Simulation summary

Calculations on SnAg2SeS2 in Cmc21 with DFT-r2SCAN yield an energy of formation of -0.3 eV/atom. With G0W0 with the Bethe-Salpeter equation (from r²SCAN), we obtain for LaSbO3 in P21/m a theoretical optical gap by G0W0 and the Bethe-Salpeter equation of 3.17 eV, an energy of the lowest direct exciton by G0W0 and the Bethe-Salpeter equation of 3.22 eV and a theoretical binding energy of the exciton that the optical gap counts of 0.50 eV. With r²SCAN+rVV10, we obtain for Ga4CdSb4Te(11-20) surface in R3m a surface energy of 0.6 J/m2. With DFT-r2SCAN, we obtain for delafossite-type NbCuN2 a bulk modulus of 211 GPa. Calculations on Sn16Cd7Be8SrP32 in P-4 with r²SCANh yield a theoretical band gap with spin-orbit coupling of 1.63 eV, a density of 4.38 g/cm³ and an energy above competing phases of 62 meV/atom. Calculations on La3IrCd3 in R-3 with DFT-r2SCAN yield a net moment of 0.0 μB/atom. Calculations on AlY4Se3 in Pm-3m with r²SCAN+rVV10 yield a shear modulus of 46 GPa and a Young's modulus of 114 GPa. With DFT-r2SCAN, we obtain for Nb2B3 in Cmcm a bulk modulus of 288 GPa. With DFT-HSE06, we obtain for CaHgO2 in R-3m a theoretical band gap of 3.8 eV. Calculations on AlGa3Ni9Mn3 in P4/mmm with DFT-r2SCAN yield a net moment of 1.0 μB/atom. Calculations on NiSc2Si3(001) surface in P21/m with RPBE yield an adsorption energy of H by RPBE of -0.21 eV. Calculations on ZnBa2N2 in I4/mmm with the study of doping limits (r²SCAN+rVV10, against HSE06's band edges) yield a n-type doping limit below the conduction-band bottom of -0.71 eV and a p-type doping limit above the valence-band top of 0.78 eV. With DFT-r2SCAN, we obtain for Pt7Rh in Fm-3m a bulk modulus of 256 GPa. Calculations on Cr3AgO8 in C2/m with r²SCAN, with faces that a learned potential relaxed and DFT didn't yield a formation energy of a 5 nm particle, from slabs that a learned potential relaxed and DFT didn't of -1.688 eV per atom. Calculations on In3ZrMg2 in P4/mmm (elements: metals) with DFT-r2SCAN yield an energy of the cheapest swap of two unlike atoms of -0.10 eV. Calculations on the (01-1) surface of Y16WMo15O48 in P-1 with r²SCAN+U yield a surface energy of 1.7 J/m2. With BEEF-vdW, on RPBE's structures, we obtain for Cu3Ni3Ti2(10-10) surface in R32 an adsorption energy of OH by BEEF-vdW of -1.86 eV, an adsorption energy of Cl by BEEF-vdW of -2.37 eV and an adsorption energy of Cl less that of OH by BEEF-vdW of -0.51 eV. Calculations on CaBi2O6 in P-31m with DFT-HSE06 yield a net moment of 0.0 μB/atom. Calculations on lutetium calcium oxyborate in Cm with DFT-r2SCAN yield a density of 3.99 g/cm³, an energy above competing phases of 6 meV/atom and a cohesive energy of 6.52 eV/atom. With DFT-r2SCAN, we obtain for Fe2Dy3Si3(010) surface in Cmcm an adsorption energy of F by r2SCAN of -2.671 eV. Calculations on LiGeTe2 in P-1 with DFT-HSE06 yield a theoretical least direct gap of 1.23 eV and a theoretical band gap with spin-orbit coupling of 0.94 eV. With DFT-r2SCAN, we obtain for Ru3Sc3Pa in R3m a volume of 19 Å³/atom. With DFT-r2SCAN, we obtain for Al3BeIr4 in P4/mmm a volume of 13 Å³/atom. With r²SCAN+rVV10, we obtain for La8P4S3 in C2/m a shear modulus of 42 GPa and a Young's modulus of 105 GPa.